At the vdW-DF-cx level, the (110) Ag2PdSnF8 surface (#2) (film thickness 7.5 Å) shows a conduction band minimum below the vacuum level of 5.61 eV.

At the vdW-DF3-opt1 level, the (110) surface of Sr2Ta2O7 (C2/m) (11.2 Å film) shows a conduction band minimum below the vacuum level of 2.26 eV.

At the LDA level, a two-dimensional crystal of Sn3Te2S4 shows a conduction band minimum below the vacuum level of 5.34 eV.

According to r2SCAN-L, the (001) NaCrF6 surface (#225) (film thickness 8.1 Å) has a conduction band minimum below the vacuum level of 7.45 eV.

At the PBEsol level, the (001) Sc3AlN4 surface (#59) (film thickness 12.3 Å) shows a conduction band minimum below the vacuum level of 2.89 eV.

According to HISS, the (100) Cd2SSe surface (#59) (film thickness 9.7 Å) (remark: doubtful) has a conduction band minimum below the vacuum level of 5.06 eV.

At the r2SCAN level, the (11-20) SnHgS2 surface (#166) (film thickness 5.4 Å) shows a conduction band minimum below the vacuum level of 4.42 eV.

According to WC, the (010) Al2Si2O7 surface (#12) (film thickness 8.1 Å) has a conduction band minimum below the vacuum level of 2.97 eV.

At the HSE06 level, the (11-20) GeHfO3 surface (#160) (film thickness 8.6 Å) shows a conduction band minimum below the vacuum level of 2.31 eV.

According to PBEsol, the (001) CdHfF6 surface (#225) (film thickness 12.6 Å) has a conduction band minimum below the vacuum level of 4.36 eV.

At the LDA level, the (100) GaAl2As3 surface (#31) (film thickness 10.0 Å) shows a conduction band minimum below the vacuum level of 4.45 eV.

At the TASK level, the (110) MgAgP surface (#216) (film thickness 6.4 Å) shows a conduction band minimum below the vacuum level of 2.97 eV.